Computed values

Within HSE, the monoclinic MoTa3(100) surface [C2/m, monoclinic] (film thickness 4.6 Å) (remark: doubtful) is found to have a DOS near E_F (about ±0.2 eV) of 1.169 states/eV per atom.

Within WC, the cubic Na(111) surface [Im-3m, cubic] (film thickness 14.5 Å) (remark: doubtful) is found to have a DOS near E_F (about ±0.2 eV) of 0.668 states/eV per atom.

The (010) surface of ScRh6Ga5 [Cmmm] (12.8 Å film) was studied in optB88-vdW, where its DOS near E_F (about ±0.2 eV) equals 0.382 states/eV per atom.

Within v2-sregTM, the tetragonal In2Ni2Ca(100) surface [I4/mmm, tetragonal] (film thickness 4.3 Å) is found to have a DOS near E_F (about ±0.2 eV) of 0.729 states/eV per atom.

Within GGA-PBEsol, Sc2AsS [R-3m] is found to have a DOS near E_F (about ±0.2 eV) of 0.375 states/eV per atom, a mean magnitude of the group velocity on the Fermi surface of 6.133 10⁵ m/s, a G_VRH of 63.86 GPa, a VRH-averaged elastic modulus E of 157.6 GPa, a second-order elastic constant C11 of 178.4 GPa and a second-order elastic constant C12 of 50.08 GPa.

Within GGA-PBEsol, the tetragonal AgNbHf2(110) surface [P4/mmm, tetragonal] (film thickness 7.1 Å) (remark: doubtful) is found to have a DOS near E_F (about ±0.2 eV) of 1.389 states/eV per atom.

tetragonal ZnMoZrHf [P4mm, tetragonal] was studied in r²SCAN, where its DOS near E_F (about ±0.2 eV) equals 0.858 states/eV per atom and its mean magnitude of the group velocity on the Fermi surface equals 3.830 10⁵ m/s.

Within HISS, tetragonal Ru5Zr4Y [P4/mmm, tetragonal] is found to have a DOS near E_F (about ±0.2 eV) of 0.189 states/eV per atom.